formula & space group & case & functional & remark & result \\
\hline
Ag2 Al1 Ti1 & #225 & - & AM05 & - & average DOS within approximately ±0.2 eV of the Fermi level 0.551 states/eV per atom; average Fermi velocity 4.142 10⁵ m/s \\
Au1 In2 Sb1 Te2 & #119 & lattice fixed to that of AgIn$_2$SbTe$_2$ & CAM-B3LYP & - & calculated minimum direct band gap 1.996 eV \\
BaSr2CaSe4 & Cmmm & - & GGA-PBEsol & doubtful & m$_e$* 0.39 mₑ \\
MgTlF3 & Pm-3m & - & r²SCAN & without LO-TO splitting & highest phonon wavenumber at q = 0 (without LO–TO splitting) 389 cm^-1 \\
Cs2 F4 Sr1 & #139 & +1% (001) biaxial strain & PET-OMAD-S+D3(BJ) (machine-learned potential) & - & V/N 23.0 Å³ per atom \\
Al1 Ga2 P3 & #119 & at a pressure of 4.5 GPa & PET-OMat-S+D3(BJ) (machine-learned potential) & - & directionally averaged lattice thermal conductivity κ$_L$ at room temperature 48.79 W m-1 K-1; κ$_L$ (⊥ c, 300 K) 52.66 W m-1 K-1; directionally averaged lattice thermal conductivity at room temperature without isotope scattering 50.18 W m-1 K-1 \\
Li2NbPO6 & R-3 & - & HSE & - & formation energy -2.31 eV per atom \\
Mg1 Sb1 Sr1 & #139 & at a pressure of 2 GPa & SevenNet-0+D3(BJ) (machine-learned potential) & - & lowest zone-centre optic mode frequency (negative when imaginary) 44.09 cm^-1 \\